Crystal, Symmetry, Functional, Result
NaLiCdSnTe₄, "I4̄, No. 82", PET-MAD-S 1.6+D3(BJ) (machine-learned potential), elastic stiffness coefficient c44 12.25 GPa; Γ-point frequency of the computational cell's topmost phonon branch 319.7 1/cm; Poisson's ratio νH in the Hill approximation 0.366; polycrystalline longitudinal sound velocity 2.750 km s⁻¹; polycrystalline transverse sound velocity 1.266 km s⁻¹; Debye temperature ΘD from the average sound velocity 130.3 K
PdAgN₂, "R3̄m, No. 166", DFT-HSE06, elastic stiffness coefficient c44 25.55 GPa
Zr₃S₃SeTe₂, "P31m, No. 157", rVV10, elastic stiffness coefficient c44 9.68 GPa; Poisson's ratio νH in the Hill approximation 0.246
Sc₃Pd₂Zn, "P4/mmm, No. 123", PET-OMat-S (machine-learned potential), elastic stiffness coefficient c44 45.62 GPa; Poisson's ratio νH in the Hill approximation 0.321; polycrystalline longitudinal sound velocity 4.858 km s⁻¹; polycrystalline transverse sound velocity 2.494 km s⁻¹; Debye temperature ΘD from the average sound velocity 314.8 K